First-principles data

| formula | space group | system | method | result |
|---|---|---|---|---|
| TiGeSiO6 | P2, No. 3 | -3.6% uniaxial strain along [001] | r2SCAN | a-axis lattice constant 5.268 angstrom; b 6.037 angstrom; c-axis length 5.227 angstrom; D_calc 2.744 g/cm^3; average nearest-neighbor distance ⟨d_NN⟩ 1.672 angstrom; shortest O–X distance (X in the first shell) 1.611 angstrom |
| ordered Hf0.5Zr0.5W2 | F-43m, No. 216 | - | PBEsol | a-axis lattice constant 7.563 angstrom; D_calc 15.43 g/cm^3; average nearest-neighbor distance ⟨d_NN⟩ 2.828 angstrom |